First-principles data

LAK on r2SCAN geometries run on Sn-doped 4H-SiC (P6₃mc, 0.781% of C sites substituted, 3.8×10²⁰ cm⁻³), neutral impurity under periodic boundary conditions, hexagonal-layer site surrounded by 4 Si, site-symmetry group 3m, cell held at the undoped r2SCAN lattice, without spin-orbit coupling (remark: not checked against measurements; another form is close in energy, and other methods may prefer it) finished: calculated mean energy of the impurity band in the gap (above the valence band edge) = 0.79 eV, calculated bottom of the impurity band in the gap (above the valence band edge) = 0.59 eV, calculated top of the impurity band in the gap (above the valence band edge) = 1.09 eV, filling of the impurity band in the gap = 100 %, share on Sn of the impurity band in the gap = 34 %, share on Sn's neighbors of the impurity band in the gap = 20 %
r2SCAN-D4//PBE0-D3(BJ) run on the gas-phase reaction SeMe(NCO) → SeMe + NCO (remark: not checked against measurements) finished: bond dissociation enthalpy at 298 K = 246.6 kJ/mol